Computed values

Within PBEsol, chemical (antisite) disorder in orthorhombic Al3Ni (No. 62) (long-range order parameter 0.75, where 1 is ordered and 0 random) is found to have a N(E_F) of 0.33 states/(eV atom) and a ΔE per atom with respect to the ideal crystal of 0.113 eV/atom.

TiO2:Te (rutile, 1 Te_Ti in 8 f.u.) (stress-free, space group C2/m, the ideal rutile cell's axes a ≤ b) was studied in LDA (remark: not checked against measurements; functionals disagree on whether it's polar; undoped rutile TiO2 comes out much too soft; includes local shifts around the defects), where its ionic polarisation using formal charges equals 0.0 μC/cm².

Within r²SCAN, an O atom (bonded to 1 In, 1 Ga and 1 Zn; 2.98 Å from the defect) at an O vacancy (charge +2; the missing O was bonded to 3 Ga and 1 Zn; nearest metals Ga at 2.1 Å, Zn at 2.3 Å, Ga at 2.4 Å, Ga at 2.4 Å and Ga at 3.1 Å) in underdense amorphous InGaZnO4 of density 5.53 g/cm³ (remark: such values missed their lab check; a learned potential made the glass) is found to have an electric quadrupole coupling constant C_Q of the O-17 nucleus of 5.79 MHz and an EFG tensor asymmetry of 0.13.

Within B2GP-PLYP-D3(BJ)//ωB97X-D3(BJ), the gas-phase dissociative electron attachment e⁻ + CuCp(OH) → Cu(OH) + Cp⁻ (remark: not checked against measurements; the double hybrid and the other functionals disagree) is found to have a thermodynamic threshold (T = 0 K) of -0.43 eV.

Within PBEsol ΔSCF on r2SCAN+rVV10 geometries, a Cl atom (in Cl3Hf; bonded to Hf) of the adsorbed product of the step N-H* + HfCl4 → N-HfCl3* + HCl on β-Si3N4(0001) with 6.0 NH2 and 6.0 NH per nm² (coverage 0.67 per nm²) (remark: not checked against measurements; the product may have lower forms) is found to have a ΔBE(Cl 2p3/2) vs. Cl bonded to Hf in HfCl4(g) of -3.97 eV.

Within r²SCAN, interstitial nitrogen atom at the Frank partial dislocation bounding an extrinsic stacking fault in cubic silicon (No. 227) (Burgers vector 1/3⟨111⟩, line along ⟨110⟩, fault plane (111), core structure: 5/7 ring, with every atom fourfold, one defect per 15.4 Å of line) is found to have a shortest bond length of N at the dislocation core in the 0 charge state of 1.75 Å, a Loewdin partial charge of the nitrogen atom at the dislocation core, for overall defect charge 0 of -0.93 e, a Hirshfeld μ(N), core site, charge state 0 of 0.01 μB, a distance of the lowest-energy site from the dislocation core centre, charge state 0 of 1.6 Å and an excess Voronoi volume, in the undecorated dislocation core, of the lowest-energy site for defect charge 0 of 4.0 %.

Within HSE06 on r2SCAN+rVV10 geometries, a slab model of the orthorhombic Pca21 Hf0.5Zr0.5O2 (011) surface (free-standing, 8 cation layers) (polar axis c, Hf and Zr in alternate planes, with 1 × (F⁻ added on the positive face and O replaced by F on the negative face) per 37 Å² cell) (remark: this method missed its lab check; the k-mesh can miss a band edge) is found to have a bulk-referenced IP on the positive side of the polarization of 9.46 eV and an E_vac − E_VBM(bulk) at the negative polar surface of 7.26 eV.

Shear displacement by [010] across the (101) plane in orthorhombic dinickel silicide (No. 62) (between atomic planes 0.77 Å apart, axes b < a < c) was studied in RPBE on r2SCAN geometries (remark: not checked against measurements), where its unstable stacking fault energy γ_usf with relaxation only normal to the slip plane equals 1593 mJ/m².

Within r2SCAN-D4//ωB97X-D3(BJ), the gas-phase dissociation TaMeCl2 → TaCl2 + CH3 (remark: not checked against measurements; a ground state's spin is unsure) is found to have a bond dissociation energy at 0 K of 2.92 eV.

Within r²SCAN, a Zn atom (bonded to 4 O; 3.60 Å from the defect) at an O vacancy holding one H (charge -1; as H on metal; the missing O was bonded to 4 Zn; nearest metals Zn at 1.8 Å, Zn at 1.9 Å, Zn at 2.2 Å, Zn at 2.8 Å and Zn at 3.4 Å) in amorphous In-Zn oxide (In:Zn = 1:5) (remark: such values missed their lab check; a learned potential made the glass; it may ionize in a larger cell; metals trap two of the electrons, and in HSE06 such forms are almost never as stable as charge +1) is found to have a C_Q (e²qQ/h) of ⁶⁷Zn of 21.5 MHz and an EFG tensor asymmetry of 0.65.

Within HSE06, Ru on Mo's site in 2H-MoS2 (P63/mmc) is found to have a most positive thermodynamically stable charge state of 1 e.

SiH2N(CH3)2 on the Si-terminated IrSi(011) surface (axes b < a < c) was studied in r2SCAN+rVV10//rev-vdW-DF2 (remark: the same calculation in rev-vdW-DF2 missed its lab check; some starts fell apart, so it may be short-lived), where its E_f (vs. CH4(g), NH3(g), SiH4(g), H2(g)) equals -1.17 eV.

the reaction CoCp(CO)2* → Co(CO)2* + (Cp)* on Si-terminated CoSi2(111) was studied in optB88-vdW//rev-vdW-DF2 (remark: this method puts whole depositions too far uphill), where its reaction energy at infinite separation of the adsorbed species equals -0.71 eV.

the gas-phase dissociative electron attachment e⁻ + TiCpF2 → TiF2⁻ + Cp was studied in PBE0-D3(BJ)//ωB97X-D3(BJ) (remark: not checked against measurements), where its thermodynamic threshold (T = 0 K) equals 3.24 eV.

H_i defect in amorphous In-Ga-Zn oxide, cation ratio In:Ga:Zn = 4:1:1 (174-atom sample no. 2, Fermi level at the conduction band minimum, against ½H2) was studied in r²SCAN (remark: a learned potential made the glass; the activation energy is too high, to judge by measurements), where its formation plus migration energy for long-range diffusion, from the lowest-energy site, charge state +1 equals -0.14 eV.

The reaction Si2H6(g) → SiH3* + SiH3* (dissociative adsorption) at the two atoms of one dimer (bare As and bare As) on bare GaAs (001) slab with a c(4×4)β surface reconstruction (the dimer is the middle one of its block, 1.28 nm² cell) was studied in rev-vdW-DF2//r2SCAN+rVV10 (remark: r2SCAN+rVV10 missed its lab check on barriers; other bonds change too), where its reverse barrier equals 0.83 eV.

Within ωB97M-V/SMD//B3LYP-D4, the aqueous cleavage of the Si-H bond of Si-H on the dimer of a nine-atom cage cut from Si(100) and capped with H (a cluster model of silicon) by F⁻ (3 further explicit waters, etchant at 1 mol/L, associative path) (remark: this method missed its lab check) is found to have a relative Gibbs energy of the post-reaction complex (25 °C, separated reactants as zero) of -8.3 kJ mol⁻¹.

near-interfacial V_O defect containing 2 added F atoms, a-HfO2 on a-InGa3Zn2O8 (2.5 Å into the amorphous InGa3Zn2O8 from interface 1) was studied in r²SCAN (remark: one site in one model; includes a wider rearrangement of the stack; a lower structure may be missing; not checked against measurements), where its energy change on passivation, atoms exchanged with F2 molecules, Fermi level at midgap of amorphous InGa3Zn2O8 (negative if exothermic) equals -5.43 eV and its passivation reaction energy (negative if exothermic) from 2 HF, releasing H2, Fermi level at mid-gap of amorphous InGa3Zn2O8 equals 0.20 eV.

Within HSE06-D3(BJ)//r2SCAN+rVV10, the reaction Ti* + 4 F* + 2 Al(CH3)3(g) → Ti vacancy + TiF2(CH3)2(g) + 2 AlF(CH3)2(g) at a top Ti atom (originally bonded to 4 O and 2 F) on fluorinated anatase TiO2(101), with 10.3 F per nm² (1.16 nm² cell) (remark: r2SCAN+rVV10 missed its lab check on which materials etch) is found to have an overall reaction energy, normalised to the number of atoms removed of 3.65 eV.

The solute Au on the (0001) surface of Ru (P63/mmc) (unreconstructed, with the A step (close-packed, with a square microfacet), on the vicinal (01-19) surface with terraces 10.5 Å wide on average, between A and B steps in turn, one Au per 8.1 Å of step, relative to Au in place of a top-layer Ru atom in the terrace's middle) was studied in RPBE on rescaled PBEsol geometries (remark: not checked against measurements; a single point with large forces left, so relaxing it would change the energy), where its substitutional site energy at a step-edge Ru position equals -0.33 eV, its substitutional site energy at a surface-layer Ru position at the step bottom equals 0.48 eV, its relative energy of the step-bound adatom configuration (additional Ru atom taken at the bulk energy per atom) equals -0.33 eV and its energy of the terrace adatom site, with the extra Ru atom at its bulk chemical potential equals 0.23 eV.

An O atom (neighbours Ga at 1.97 Å (which has 6 O), Ga at 2.00 Å (5 O), In at 2.11 Å (6 O), In at 2.30 Å (5 O); 3.09 Å from the defect) at an O vacancy (charge +1; the missing O was bonded to 1 In, 2 Ga and 1 Zn; nearest metals In at 2.1 Å, Ga at 2.4 Å, Zn at 2.6 Å, Ga at 2.8 Å and Zn at 3.2 Å) in amorphous In-Ga-Zn oxide (In:Ga:Zn = 1:4:1) was studied in LAK on r2SCAN geometries (remark: not checked against measurements; a learned potential made the glass; this form is never the stable one in HSE06), where its ¹⁷O isotropic hfcc equals -41.5 MHz, its ¹⁷O hyperfine principal value (smallest in magnitude) equals -34.3 MHz, its ¹⁷O hyperfine coupling A_yy (intermediate-magnitude principal value) equals -34.4 MHz and its oxygen-17 principal hyperfine parameter A of largest magnitude equals -56.0 MHz.

The reaction Si-O + HF → Si-F + H-O of one molecule with one Si-O bond in non-crystalline SiOₓ of composition x = 1.75 (Si40O70 cell) (at one 1.62 Å bond picked as typical, with the attacked Si bonded to 4 O, and the leaving O to 2 Si at an angle of 135° to the bond) was studied in transition-state theory on r2SCAN+rVV10 (remark: not checked against measurements; the glass is a bond-switching model; the attacked bond doesn't fully break; a higher saddle may lie on the way; no tunnelling or back reaction), where its pre-exponential factor including the ZPE term at 25 °C (log10 of the value in s⁻¹) equals 12.2, its common logarithm of the rate constant in s⁻¹ at T = 400 °C, given a molecule neighboring the bond equals 0.8, its base-10 logarithm of the per-bond reaction rate in s⁻¹ under equilibrium with the gas phase (p = 1 bar, T = 400 °C) equals -2.4, its pre-exponential factor including the ZPE term at 400 °C (log10 of the value in s⁻¹) equals 11.8, its common logarithm of the rate constant in s⁻¹ at T = 900 °C, given a molecule neighboring the bond equals 5.3 and its base-10 logarithm of the per-bond reaction rate in s⁻¹ under equilibrium with the gas phase (p = 1 bar, T = 900 °C) equals 0.9.

Within r²SCAN, interstitial hydrogen near the interfaces of SiO2 on the polar basal faces of 4H-SiC (7.0 Å into the 4H-SiC from interface 2, the C face, (000-1), of 4H-SiC against SiO2, bonded to 1 C + 1 Si at charge +1, bonded to 4 Si at charge -1) (remark: one site in one model; the same calculation in HSE06 missed its lab check) is found to have a thermodynamic transition level ε(+1/-1) relative to the 4H-SiC valence band maximum of 1.39 eV.

bond scission in SiCl3N(C(CH3)(NCH(CH3)2))(CH(CH3)2)* giving iPr-amd* + SiCl3* on NiSi(111) with mixed Ni/Si termination (iPr-amd: N,N'-diisopropylacetamidinate) was studied in harmonic transition-state theory on r2SCAN+rVV10//rev-vdW-DF2 (remark: the same calculation in rev-vdW-DF2 missed its lab check on barriers; only an estimate, as no saddle converged), where its log10 of the reverse rate constant in s⁻¹ at 300 °C, per site at unit coverages equals -13.7 and its base-10 logarithm of the reactive sticking coefficient at 300 °C equals -6.8.